Calculated properties

crystal	space group	system	theory	remark	net magnetic moment μ [μB/atom]	experiment
Fe₂Co₂N	P4/mmm, no. 123	at 7.5 GPa	DFT-PBE	-	1.56	-
RuFe₂Pt	P4/mmm, no. 123	+1% biaxial strain in the (001) plane	DFT-PBE	-	0.00	-
TiVP4O14	P1	+2% biaxial strain in the (001) plane	DFT-PBE	-	0.05	-
FeSe	P63/mmc	-	SCAN	-	1.25	-
FeNiN	P4/mmm, no. 123	-	DFT-PBEsol	-	0.76	-
CrTiCN	Cm	+2.4% biaxial strain in the (001) plane	hybrid DFT (HSE06)	-	0.00	-
Li₃Ni₃AgO₈	R3̄m, no. 166	-	DFT-PBE	-	0.12	-
Cr₂O₃	R3̄c, no. 167	at 2.5 GPa	rev-vdW-DF2	-	0.00	-
Ba₂NiMoSe₆	Fm3̄m, no. 225	-	DFT-PBEsol	doubtful	0.14	-
MnCoNi₆	P4/mmm, no. 123	-	DFT (r2SCAN)	-	1.27	-
spinel CdCr2S4	Fd-3m	+1% biaxial strain in the (001) plane	PBE+U	-	0.86	unstrained CdCr2S4 (spinel, Fd-3m): saturation moment per atom = 0.86 μB
Rh₂Cu	I4/mcm, no. 140	+1% biaxial strain in the (100) plane	WC	-	0.54	-
GeFe₂O₄	Fd3̄m, no. 227	at 12 GPa	hybrid DFT (HSE06)	-	1.14	-
HfV3O8	C2/m	-	DFT-PBE	-	0.25	-
Sr₂ZrRuO₆	Pmna, no. 53	-	vdW-DF2	-	0.20	-
FeCoPt₂B₂	Fmm2, no. 42	-	DFT-PBEsol	-	0.58	-
NaMnHg₂F₇	Imma, no. 74	-	DFT (r2SCAN)	-	0.00	-
MnFeTe2	-	sheet, +2% uniaxial strain in its plane, at right angles to a shortest lattice vector	DFT-PBEsol	-	0.95	-
MnSe₂	Pa3̄, no. 205	+3% biaxial strain in the (001) plane	DFT-PBE	not the ground state	0.35	MnSe2 (P-3m1): saturation moment per atom = 1.3 μB (monolayer, film, approximate, MBE-grown on GaSe-seeded GaAs)
YCr5Fe7	Imm2	-	DFT-PBE	doubtful	0.59	-
MnTa	Cmmm, no. 65	-	DFT (LDA)	-	0.00	-
Fe₃Ir₄Ni₂Si₃	P3̄m1, no. 164	-	DFT-PBE	-	0.88	-
NaFe₅Ta₄O₁₈	Cm, no. 8	-	DFT (r2SCAN)	-	0.18	-
Fe2Si	P63/mmc	at 3 GPa	optB88-vdW	-	1.01	-